First-principles data

Co1 Th3 (Cmcm) was studied in PBEsol, where its net magnetic moment equals 0.00 μB/atom.